Simulation summary

With r2SCAN+rVV10, we obtain for the band of the bend of OH bonded to Al and Si (one mode per cell) at the reacting site after the step Al-O-H* + Hf(NMe2)4 → Al-O-Hf(NMe2)3* + HNMe2 (earlier: AlMe3 monomer binds at O-H and loses Me as CH4, then H2O replaces the grafted group's Me with OH, releasing CH4 (twice)) on OH-terminated α-cristobalite SiO2(101) with 4.9 single Si-OH groups per nm² (1.6 nm² cell) (remark: such values missed their lab check in r2SCAN+rVV10; the product may have lower forms) a harm. freq. of 1225 cm⁻¹ and a harmonic band position after H → D exchange of 927 cm⁻¹.